We ran HSE06 ΔSCF on r2SCAN+rVV10 geometries on a surface Al atom (bonded to 3 O, and to C of the adsorbate; 0.4 Å above the adsorbate-free surface's top heavy atom) beside intact adsorbed AlMeCl2 on bare α-Al2O3(0001) (coverage 0.73 per nm²) (remark: its lab check passed, but had no case like this; its calibration, in a metal, may not carry over) and found that its Al 2p3/2 BE (vs. E_vac of the adsorbate-free surface, one-point calibration to experiment) is 78.99 eV.
When a surface Al atom (bonded to 9 Al, and to Al of the adsorbate; 0.1 Å above the adsorbate-free surface's top heavy atom) beside the adsorbed product of the step AlMe3 → AlMe2* + Me* on bare Al(111) slab (at a coverage of 0.91/nm²) is calculated with RPBE ΔSCF on r2SCAN+rVV10 geometries (remark: its lab check passed, but had no case like this; the product may have lower forms), the EB(Al 2p3/2) (EF = 0, calibrated to one experimental line) is 72.50 eV and the Al 2p3/2 binding energy shift relative to the substrate peak is -0.15 eV.